Computed values

According to r²SCAN+rVV10, wurtzite GaN doped with 33.3% Y on the cation sites (Ga32Y16N48 SQS (one configuration), (0001) film strained biaxially by +3%, homogeneous +P to -P or reverse switching through the layered hexagonal structure) (remark: this method missed its lab check; real films switch at far lower fields) has an intrinsic coercive field from the maximum slope of the switching path, forward of 21.2 MV/cm and a backward-switching intrinsic Ec, from the steepest gradient of the energy–polarization path of 21.3 MV/cm.
According to r²SCAN+rVV10, polar orthorhombic (Pca21) HfO2 with Si on 3.12% of the cation sites and uncompensated vacancies on 3.12% of the O sites (stress-free, one quasi-random Hf31SiO62 cell, uniform polarization reversal through the tetragonal structure) (remark: this method missed its lab check; the tetragonal structure is distorted; real films switch at far lower fields) has an intrinsic coercive field from the maximum slope of the switching path, forward of 17.8 MV/cm and a backward-switching intrinsic Ec, from the steepest gradient of the energy–polarization path of 15.0 MV/cm.
According to DFT-LDA, wurtzite AlN with Zn on 16.7% of the cation sites and Ti on 16.7% of the cation sites (stress-free, one quasi-random Al32Zn8Ti8N48 cell, uniform polarization reversal through the layered hexagonal structure) (remark: the same calculation in r2SCAN+rVV10 missed its lab check; real films switch at far lower fields) has an intrinsic coercive field from the maximum slope of the switching path, forward of 17.3 MV/cm and a backward-switching intrinsic Ec, from the steepest gradient of the energy–polarization path of 17.0 MV/cm.
According to GGA-PBEsol, wurtzite Al0.67Sc0.33N doped with 16.7% B on the cation sites (Al24Sc16B8N48 SQS (one configuration), (0001) film strained biaxially by -1%, homogeneous +P to -P or reverse switching through the layered hexagonal structure) (remark: the same calculation in r2SCAN+rVV10 missed its lab check; real films switch at far lower fields) has an intrinsic coercive field from the maximum slope of the switching path, forward of 34.4 MV/cm and a backward-switching intrinsic Ec, from the steepest gradient of the energy–polarization path of 21.2 MV/cm.
According to DFT-LDA, polar orthorhombic ZrO2 doped with 12.5% Ce (cation-site basis), dopant-ordered by filling adjacent cation planes perpendicular to the Pca2_1 c axis in turn (homogeneous switching via polar/spacer layer exchange, stress-free Zr28Ce4O64 cell) (remark: the same calculation in r2SCAN+rVV10 missed its lab check; real films switch at far lower fields) has an intrinsic coercive field from the maximum slope of the switching path, forward of 6.9 MV/cm and a backward-switching intrinsic Ec, from the steepest gradient of the energy–polarization path of 6.8 MV/cm.
At the GGA-PBEsol level, Pca2₁ Hf0.5Zr0.5O2 with 6.25% Gd on cation sites, compensated by vacancies on 1.56% of O sites ((111) epitaxial film, biaxial strain of -1%, alloy modelled by one Hf15Zr15Gd2O63 SQS, spatially uniform switching where the spacer layers turn polar and the polar layers turn into spacers) (remark: the same calculation in r2SCAN+rVV10 missed its lab check; real films switch at far lower fields) shows an intrinsic coercive field from the maximum slope of the switching path, forward of 10.0 MV/cm and a backward-switching intrinsic Ec, from the steepest gradient of the energy–polarization path of 7.4 MV/cm.
At the GGA-PBEsol level, wurtzite AlN doped with 33.3% Lu on the cation sites (no applied stress, one quasirandom Al32Lu16N48 supercell, single-domain homogeneous reversal by way of the h-BN-type structure) (remark: the same calculation in r2SCAN+rVV10 missed its lab check; real films switch at far lower fields) shows an intrinsic coercive field from the maximum slope of the switching path, forward of 15.7 MV/cm and a backward-switching intrinsic Ec, from the steepest gradient of the energy–polarization path of 15.7 MV/cm.
According to r²SCAN+rVV10, polar orthorhombic (Pca21) Hf0.5Zr0.5O2 with Sc on 6.25% of the cation sites and compensating vacancies on 1.56% of the O sites ((111) film at +1% biaxial strain, one quasi-random Hf15Zr15Sc2O63 cell, uniform polarization reversal through the tetragonal structure) (remark: this method missed its lab check; real films switch at far lower fields) has an intrinsic coercive field from the maximum slope of the switching path, forward of 11.2 MV/cm and a backward-switching intrinsic Ec, from the steepest gradient of the energy–polarization path of 10.6 MV/cm.